{"compound": "Al2 Fe1", "space_group": "Fd-3m, no. 227", "system": "neutral aluminum vacancy (VAl) (12-fold site), 24-atom simulation cell", "method": "PBEsol", "DOS within ~0.4 eV of EF [states/eV per atom]": 0.723}
{"compound": "C2 Ti1 V2", "space_group": "R-3m, no. 166", "system": "(11-20) face, 5.9 Å thick film", "method": "MACE-MPA-0 (machine-learned potential)", "surface formation energy [J/m^2]": 2.94}
{"compound": "Mg2 Rh1 Si1", "space_group": "P63/mmc, no. 194", "system": "(10-10) face, 10.8 Å thick film", "method": "r²SCAN+SOC", "remark": "doubtful", "DOS within ~0.2 eV of EF [states/eV per atom]": 0.373}
{"compound": "Co3 Fe1 Si4 Y2", "space_group": "P-4m2, no. 115", "system": "neutral cobalt vacancy (VCo) (site 3 of 3), vs. pure elements, 40 atoms/cell", "method": "r²SCAN-L", "remark": "doubtful: it includes the strain energy of another functional's geometry", "E_f [eV]": 1.76}
{"compound": "Au1 Cu3 Pd2", "space_group": "P4/mmm, no. 123", "method": "PBEsol", "DOS within ~0.2 eV of EF [states/eV per atom]": 0.279}
{"compound": "Al1 Ga1 Mo4 W2", "space_group": "Pmmm, no. 47", "method": "r2SCAN", "volumetric mass density [g/cm3]": 11.61, "mean distance to the closest neighbouring atom [Å]": 2.543, "lattice parameter a [Å]": 4.928, "length of lattice vector b [Å]": 4.931, "c [Å]": 4.993, "average distance d_avg from Al to the 12 nearest atoms [Å]": 2.767}
{"compound": "Rh6 Ti5 V1", "space_group": "Immm, no. 71", "method": "HISS", "DOS within ~0.4 eV of EF [states/eV per atom]": 0.327}
{"compound": "Ca3Ir2Ga", "space_group": "R-3c", "system": "neutral Ir vacancy, 24-atom cell", "method": "HSE06", "DOS within ~0.4 eV of EF [states/eV per atom]": 0.443}